First-principles data

MACE-MPA-0 (machine-learned potential) predicts that Ba3Lu2S6 in I4/mmm, #139 (remark: without LO-TO splitting) has a top optical phonon of 353 cm⁻¹.

PET-OMAD-S+D3(BJ) (machine-learned potential) gives Al5PAs4 in R3m an elastic constant C44 of 32.60 GPa, a Poisson's ratio (Hill average) of 0.288, a Vickers hardness (empirical estimate) of 5.627 GPa, a longitudinal speed of sound in a polycrystal of 5.938 km/s, a transverse speed of sound in a polycrystal of 3.239 km/s and an elastic Debye temperature of 385.2 K.